At the rev-vdW-DF2//r2SCAN+rVV10 level, the reaction SiH2Cl2(g) → SiH2Cl* + Cl* (dissociative adsorption) at the two atoms of one dimer (bare Si and bare Si) on otherwise bromine-terminated Si(001) 2x1 surface (periodic surface cell, 2.36 nm²) (remark: not checked against measurements) shows an energy of adsorption before reaction, with negative values for bound states of -0.64 eV and a product energy referenced to the separated reactants of -1.98 eV.